Simulation summary

strontium disulfide in I4/mcm, #140, CB electrons by r2SCAN with spin–orbit coupling => maximum power factor per unit relaxation time (PF/τ) for Seebeck magnitudes ≥ 100 μV/K at 300 K 26 ×10¹⁰ W/(m K² s)